cubic InP (#216), oxygen substitutional on phosphorus (O(P)), q = +1, defect density 1×10²⁰ cm⁻³, without phonon-carrier scattering | r2SCAN + T-matrix and Boltzmann transport (remark: this method missed its lab check on dopants that give free carriers; the defect's scattering is probably a little low; the change in the bonds probably reaches beyond the atoms calculated) | phononic thermal conductivity kph at 200 K 61.0 W/(m K) | phononic thermal conductivity kph at 400 K 30.8 W/(m K) | phononic thermal conductivity kph at 600 K 19.4 W/(m K)
B3 AlAs, boron interstitial (B(i)), q = +1, defect density 1×10²⁰ cm⁻³, without phonon-carrier scattering | HSE06 (partly with r2SCAN force constants) + T-matrix and Boltzmann transport (remark: the same calculation in r2SCAN missed its lab check on dopants that give free carriers; the defect's scattering is probably a little low; from a small supercell, whose images affect the defect strongly) | phononic thermal conductivity kph at 200 K 42.6 W/(m K) | phononic thermal conductivity kph at 400 K 26.0 W/(m K) | phononic thermal conductivity kph at 600 K 19.3 W/(m K)
α-Al2O3 (R-3c), Fe on Al's site, charge +2, 3 unpaired electrons, no free-carrier scattering, 1e20 defects/cm³, averaged over directions | PBEsol (partly with r2SCAN force constants) + T-matrix and Boltzmann transport (remark: the same calculation in r2SCAN missed its lab check on dopants that give free carriers; the defect's scattering is probably a little low; leaves out scattering by the defect's spin or reorientation) | phononic thermal conductivity kph at 200 K 54.4 W/(m K) | phononic thermal conductivity kph at 400 K 22.4 W/(m K) | phononic thermal conductivity kph at 600 K 14.8 W/(m K)
α-Ge, substitutional arsenic (As(Ge)), q = +1, defect density 1×10²⁰ cm⁻³, without phonon-carrier scattering | PBEsol (partly with r2SCAN force constants) + T-matrix and Boltzmann transport (remark: the same calculation in r2SCAN missed its lab check on dopants that give free carriers; the host's gap nearly or wholly closes in this functional) | phononic thermal conductivity kph at 200 K 75.6 W/(m K) | phononic thermal conductivity kph at 400 K 35.0 W/(m K) | phononic thermal conductivity kph at 600 K 21.9 W/(m K)